amorphous SiO2 with 4.1 OH per nm², reaction O-H* + Ta(NMe2)5 → O-Ta(NMe2)4* + HNMe2 (Ta(NMe2)5 = pentakis(dimethylamido)tantalum) at a full inhibitor layer of bis(dimethylamino)dimethylsilane (bound by SiMe2(NMe2)2 + H* → SiC4H12N* + C2H7N; 2.1 per nm²), 1.45 nm² cell, gas at 10 Pa by transition-state theory on r2SCAN+rVV10 (remark: not checked against measurements; an unconfirmed saddle; one patch of a glass that a learned potential made; the slab has a lower form; with estimated vibrations) => Arrhenius activation energy of the reaction from the adsorbed state (250 °C) 1.23 eV, log10 of the prefactor of the reaction from the adsorbed state in s⁻¹ (250 °C) 9.9, log10 of the rate constant of the reaction from the adsorbed state in s⁻¹ (250 °C) -2.0, log10 of the reverse rate constant in s⁻¹ (250 °C) 9.3, log10 of the reaction probability per collision (250 °C) -14.8
amorphous Al2O3 with 7.2 OH per nm², reaction OctPO3H2 → C8H18O3P* + H* (by O-H scission; OctPO3H2 = octylphosphonic acid), 2.22 nm² cell, gas at 10 Pa by transition-state theory on rev-vdW-DF2//r2SCAN+rVV10 (remark: this method missed its lab check on sticking probabilities; includes a surface proton's move; one patch of a glass that a learned potential made; other bonds change too; the slab has a lower form) => Arrhenius activation energy of the reaction from the adsorbed state (250 °C) 0.65 eV, log10 of the rate constant of the reaction from the adsorbed state in s⁻¹ (250 °C) 6.7, log10 of the forward rate per site in s⁻¹, ignoring the reverse reaction (250 °C) 4.2
amorphous HfO2 with 6.7 OH per nm², reaction O-H* + HfCp(NMe2)3 → O-Hf(C5H5)(NMe2)2* + HNMe2 (HfCp(NMe2)3 = (cyclopentadienyl)tris(dimethylamido)hafnium) at a full inhibitor layer of 1,3-dimethylimidazol-2-ylidene (bound by IMe + H* → C5H9N2*; 0.8 per nm²), 1.19 nm² cell, gas at 10 Pa by transition-state theory on HSE06-D3(BJ)//r2SCAN+rVV10 (remark: not checked against measurements; from a constrained structure, not a true saddle; one patch of a glass that a learned potential made; the rate leaves out the wait in a deeper state, so may be far too fast; the top may be a constrained point on the way into the layer; with estimated vibrations) => Arrhenius activation energy of the reaction from the adsorbed state (250 °C) 0.43 eV, log10 of the rate constant of the reaction from the adsorbed state in s⁻¹ (250 °C) 8.9, log10 of the reverse rate constant in s⁻¹ (250 °C) -0.4, log10 of the reaction probability per collision (250 °C) -2.3
hydrogen-terminated 4H-SiC(0001) surface with one H bonded to each topmost Si, reaction Si-H* + Hf(NMe2)4 → Si-Hf(NMe2)3* + HNMe2 (Hf(NMe2)4 = tetrakis(dimethylamido)hafnium), 10 Pa gas pressure, 0.98 nm² cell by transition-state theory on r2SCAN+rVV10 (remark: this method missed its lab check on sticking probabilities; from a constrained structure, not a true saddle; on the hexagonally stacked one of this polytype's two terraces; with estimated vibrations) => Arrhenius activation energy of the reaction from the adsorbed state (250 °C) 0.94 eV, log10 of the prefactor of the reaction from the adsorbed state in s⁻¹ (250 °C) 9.9, log10 of the rate constant of the reaction from the adsorbed state in s⁻¹ (250 °C) 0.9, log10 of the reaction probability per collision (250 °C) -13.6
amorphous Si3N4 with 4.3 NH2 and 4.3 NH per nm², reaction [C3H6Cl2Si]H* + RuO4 → [C3H6Cl2Si]ORuO2(OH)* at a full inhibitor layer of trichloro(propyl)silane (bound by Si(nPr)Cl3 + H* → SiC3H7Cl2* + HCl; 2.6 per nm²), less one molecule per cell,, 1.16 nm² cell, gas at 10 Pa by transition-state theory on optB88-vdW//r2SCAN+rVV10 (remark: not checked against measurements; from a constrained structure, not a true saddle; its edge-sharing tetrahedra may be unusually reactive; one patch of a glass that a learned potential made; the slab has a lower form; with estimated vibrations) => Arrhenius activation energy of the reaction from the adsorbed state (250 °C) 0.98 eV, log10 of the rate constant of the reaction from the adsorbed state in s⁻¹ (250 °C) 1.9, log10 of the reverse rate constant in s⁻¹ (250 °C) 0.8, log10 of the forward rate per site in s⁻¹, ignoring the reverse reaction (250 °C) -4.4
clean Mo(110), reaction ZnEt2 → ZnEt* + Et* (ZnEt2 = diethylzinc) at a full inhibitor layer of aniline (bound by aniline → C6H6N* + ½ H2; 2.6 per nm²), less one molecule per cell,, 10 Pa gas pressure, 1.54 nm² cell by transition-state theory on optB88-vdW//r2SCAN+rVV10 (remark: not checked against measurements; from a constrained structure, not a true saddle; with estimated vibrations) => Arrhenius activation energy of the reaction from the adsorbed state (250 °C) 0.16 eV, log10 of the rate constant of the reaction from the adsorbed state in s⁻¹ (250 °C) 11.6, log10 of the reverse rate constant in s⁻¹ (250 °C) 7.6, log10 of the reaction probability per collision (250 °C) 0.0
clean W(110), reaction Hf(NEtMe)4 → C12H31HfN4* + H* (by C-H scission; Hf(NEtMe)4 = tetrakis(ethylmethylamido)hafnium) at a full inhibitor layer of 3-hexyne (bound by hexyne → C6H9* + ½ H2; 3.4 per nm²), less one molecule per cell,, 10 Pa gas pressure, 1.48 nm² cell by transition-state theory on r2SCAN+rVV10 (remark: not checked against measurements; with estimated vibrations) => Arrhenius activation energy of the reaction from the adsorbed state (250 °C) 0.50 eV, log10 of the prefactor of the reaction from the adsorbed state in s⁻¹ (250 °C) 9.4, log10 of the rate constant of the reaction from the adsorbed state in s⁻¹ (250 °C) 4.6, log10 of the reverse rate constant in s⁻¹ (250 °C) 0.6, log10 of the reaction probability per collision (250 °C) -7.3
clean Cu(111), reaction hexyne → C6H9* + H* (by C-H scission; hexyne = 3-hexyne), 10 Pa gas pressure, 0.88 nm² cell by transition-state theory on r2SCAN+rVV10 (remark: this method missed its lab check on sticking probabilities) => Arrhenius activation energy of the reaction from the adsorbed state (250 °C) 1.05 eV, log10 of the prefactor of the reaction from the adsorbed state in s⁻¹ (250 °C) 13.7, log10 of the rate constant of the reaction from the adsorbed state in s⁻¹ (250 °C) 3.6, log10 of the reverse rate constant in s⁻¹ (250 °C) 7.1, log10 of the reaction probability per collision (250 °C) 0.0
Cu2O(100) with 5.6 bridging OH per nm² (a model of copper's native oxide), reaction OH* + H2 → H* + H2O, 1.43 nm² cell, gas at 10 Pa by transition-state theory on optB88-vdW//r2SCAN+rVV10 (remark: r2SCAN+rVV10 missed its lab check on barriers) => Arrhenius activation energy of the reaction from the adsorbed state (250 °C) 1.10 eV, log10 of the rate constant of the reaction from the adsorbed state in s⁻¹ (250 °C) -0.1, log10 of the reverse rate constant in s⁻¹ (250 °C) 10.3, log10 of the reaction probability per collision (250 °C) -12.3
non-crystalline Ta2O5 with 4.7 surface OH groups per square nanometer, reaction O-H* + Ru(EtCp)2 → O-Ru(EtCp)* + EtCpH (Ru(EtCp)2 = bis(ethylcyclopentadienyl)ruthenium) at a full inhibitor layer of trimethoxy(propyl)silane (bound by Si(nPr)(OMe)3 + H* → SiC5H13O2* + CH4O; 1.6 per nm²), 10 Pa gas pressure, 1.27 nm² cell by transition-state theory on HSE06-D3(BJ)//r2SCAN+rVV10 (remark: not checked against measurements; an unconfirmed saddle; one patch of a glass that a learned potential made; the slab has a lower form; with estimated vibrations) => Arrhenius activation energy of the reaction from the adsorbed state (250 °C) 1.98 eV, log10 of the rate constant of the reaction from the adsorbed state in s⁻¹ (250 °C) -6.2, log10 of the reaction probability per collision (250 °C) -16.1
NH2/NH3-terminated AlN(0001), with NH2 on 3/4 and NH3 on 1/4 of the topmost Al atoms, reaction Ru(chd)(CO)3 → Ru(chd)(CO)2* + CO (Ru(chd)(CO)3 = tricarbonyl(1,3-cyclohexadiene)ruthenium), 10 Pa gas pressure, 1.00 nm² cell by transition-state theory on rev-vdW-DF2//r2SCAN+rVV10 (remark: this method missed its lab check on sticking probabilities; the polar slab has an unscreened field) => Arrhenius activation energy of the reaction from the adsorbed state (250 °C) 2.11 eV, log10 of the rate constant of the reaction from the adsorbed state in s⁻¹ (250 °C) -6.8, log10 of the reverse rate constant in s⁻¹ (250 °C) 11.9, log10 of the reaction probability per collision (250 °C) -20.7
Si(100)-(2×1):H with one H per dimer atom, reaction Si-H* + Ru(dmpd)2 → Si-Ru(dmpd)* + Hdmpd (with further changes of bonds; Ru(dmpd)2 = bis(2,4-dimethylpentadienyl)ruthenium), 10 Pa gas pressure, 1.18 nm² cell by transition-state theory on optB88-vdW//r2SCAN+rVV10 (remark: r2SCAN+rVV10 missed its lab check on sticking probabilities; a lower path may exist; crowded by its periodic images; the saddle may be that of another motion; with estimated vibrations) => Arrhenius activation energy of the reaction from the adsorbed state (250 °C) 1.24 eV, log10 of the rate constant of the reaction from the adsorbed state in s⁻¹ (250 °C) -2.1, log10 of the reverse rate constant in s⁻¹ (250 °C) 1.7, log10 of the reaction probability per collision (250 °C) -12.8
bare TiN(100), reaction [C6H6N]* + TiCl4 → Cl* + [C6H6N]TiCl3 at a full inhibitor layer of aniline (bound by aniline → C6H6N* + ½ H2; 4.5 per nm²), 1.78 nm² cell, gas at 10 Pa by transition-state theory on r2SCAN+rVV10 (remark: not checked against measurements; from a constrained structure, not a true saddle; its electronic state is in doubt; the true top may be higher; with estimated vibrations) => Arrhenius activation energy of the reaction from the adsorbed state (250 °C) 2.30 eV, log10 of the prefactor of the reaction from the adsorbed state in s⁻¹ (250 °C) 11.1, log10 of the rate constant of the reaction from the adsorbed state in s⁻¹ (250 °C) -11.1
non-crystalline TiO2 with 4.1 surface OH groups per square nanometer, reaction [C4H9S]* + MoCl5 → Cl* + [C4H9S]MoCl4 at a full inhibitor layer of butanethiol (bound by BuSH + OH* → C4H9S* + H2O; 2.7 per nm²), less one molecule per cell,, 10 Pa gas pressure, 1.46 nm² cell by transition-state theory on rev-vdW-DF2//r2SCAN+rVV10 (remark: not checked against measurements; from a constrained structure, not a true saddle; one patch of a glass that a learned potential made; the products lie above the transition state; with estimated vibrations) => Arrhenius activation energy of the reaction from the adsorbed state (400 °C) 0.39 eV, log10 of the rate constant of the reaction from the adsorbed state in s⁻¹ (400 °C) 10.3, log10 of the reaction probability per collision (400 °C) 0.0
clean Co(0001), reaction Ru(tmm)(CO)3 → C7H5O3Ru* + H* (by C-H scission; Ru(tmm)(CO)3 = tricarbonyl(trimethylenemethane)ruthenium) at a full inhibitor layer of acetic acid (bound by AcOH → C2H3O2* + ½ H2; 6.8 per nm²), less one molecule per cell,, 10 Pa gas pressure, 1.47 nm² cell by transition-state theory on optB88-vdW//r2SCAN+rVV10 (remark: not checked against measurements; an unconfirmed saddle; the inhibitors move aside, over an unknown barrier; the top may be a constrained point on the way into the layer; with estimated vibrations) => Arrhenius activation energy of the reaction from the adsorbed state (250 °C) 1.58 eV, log10 of the rate constant of the reaction from the adsorbed state in s⁻¹ (250 °C) -3.0, log10 of the reverse rate constant in s⁻¹ (250 °C) 10.7, log10 of the reaction probability per collision (250 °C) -13.4
H/Ru(0001) (θ = 1 ML, fcc hollows), reaction Ru(EtCp)2 → C14H17Ru* + H* (by C-H scission; Ru(EtCp)2 = bis(ethylcyclopentadienyl)ruthenium), 10 Pa gas pressure, 1.01 nm² cell by transition-state theory on r2SCAN+rVV10 (remark: this method missed its lab check on sticking probabilities; another reaction may be faster) => Arrhenius activation energy of the reaction from the adsorbed state (250 °C) 1.57 eV, log10 of the prefactor of the reaction from the adsorbed state in s⁻¹ (250 °C) 12.1, log10 of the rate constant of the reaction from the adsorbed state in s⁻¹ (250 °C) -3.0, log10 of the reverse rate constant in s⁻¹ (250 °C) 12.6, log10 of the reaction probability per collision (250 °C) -11.7